Within MACE-MPA-0 (machine-learned potential), CaO4Ru (space group I41/amd) is found to have a bulk elastic modulus of 70 GPa.

Within PET-MAD-S 1.6 (machine-learned potential), BrCa4IP2 (space group R-3m) is found to have a bulk elastic modulus of 36 GPa.

CoMn (space group Pnma) was studied in PBEsol, where its bulk elastic modulus equals 310 GPa.

Pt3V2 (space group Cmcm) (constrained to the V2Ni3 lattice) was studied in r2SCAN, where its bulk elastic modulus equals 661 GPa.

BaGeLi2S4 (space group I-42m) was studied in PBEsol, where its bulk elastic modulus equals 43 GPa.

Within PBEsol, Ga3Zr2 (space group Cmcm) is found to have a bulk elastic modulus of 120 GPa.

Within rVV10, CuFeBi (space group P4/nmm) is found to have a bulk elastic modulus of 69 GPa.

C6Cl2F4 (space group P21/c) was studied in PET-MAD-S 1.6+D3(BJ) (machine-learned potential), where its bulk elastic modulus equals 9 GPa.

Within HSE06, CaOF (space group C2/m) is found to have a bulk elastic modulus of 89 GPa.

Within r2SCAN, AlIrSc (space group P-62m) is found to have a bulk elastic modulus of 147 GPa.

Within r2SCAN, Ba4CuMnSi6 (space group Fmm2) (remark: not the ground state) is found to have a bulk elastic modulus of 55 GPa.

Al4BGaP6 (space group P3m1) (constrained to the GaAl4BAs6 lattice) was studied in PET-OMAD-S (machine-learned potential), where its bulk elastic modulus equals 50 GPa.

Lu2Pt5Si2 (space group P4/mmm) was studied in PBEsol, where its bulk elastic modulus equals 186 GPa.

Within PBEsol, Cu4RuTa (space group F-43m) is found to have a bulk elastic modulus of 226 GPa.

Within r2SCAN, C3W4 (space group R-3m) is found to have a bulk elastic modulus of 334 GPa.

NbS12Sn2Ta3 (space group P1) was studied in MACE-MPA-0 (machine-learned potential), where its bulk elastic modulus equals 19 GPa.

Within r2SCAN, Cs4K2SbP (space group P-6m2) is found to have a bulk elastic modulus of 12 GPa.

AlFeRuTa (space group F-43m) was studied in r2SCAN, where its bulk elastic modulus equals 246 GPa.

Within SevenNet-0 (machine-learned potential), FeMnTa4V2 (space group P4/mmm) is found to have a bulk elastic modulus of 224 GPa.

Br6PdS2 (space group P-1) (constrained to the PdSe2Br6 lattice) was studied in rVV10, where its bulk elastic modulus equals 11 GPa.

AsCdCuLaP (space group Cm) was studied in PET-OMAD-S (machine-learned potential), where its bulk elastic modulus equals 63 GPa.

Within PET-MAD-S 1.6 (machine-learned potential), Li2Pb2Se3 (space group C2/m) is found to have a bulk elastic modulus of 22 GPa.

Y2NiZn (space group P4/mmm) was studied in PBEsol, where its bulk elastic modulus equals 78 GPa.

Within PBEsol+D3(BJ), Ba2PbS3 (space group P-3m1) is found to have a bulk elastic modulus of 58 GPa.

Within SevenNet-0 (machine-learned potential), NbWMo4 (space group Cmmm) is found to have a bulk elastic modulus of 250 GPa.

Within r2SCAN, AgCuIr4 (space group Amm2) is found to have a bulk elastic modulus of 257 GPa.

CoHf3Sb2Zr3 (space group P-62m) was studied in SG4, where its bulk elastic modulus equals 132 GPa.

Al4Cu5Ga (space group P4/mmm) was studied in PBEsol, where its bulk elastic modulus equals 124 GPa.

CrIrMnNi (space group Pmmm) was studied in PET-OMat-S (machine-learned potential) (remark: not the ground state), where its bulk elastic modulus equals 90 GPa.

HfNiSi3 (space group P2/m) was studied in PBEsol, where its bulk elastic modulus equals 162 GPa.

Within GAM, As3Ga2In4P3 (space group P3m1) is found to have a bulk elastic modulus of 51 GPa.

WMn2Zn (space group P4/mmm) was studied in HSE12 (remark: doubtful), where its bulk elastic modulus equals 102 GPa.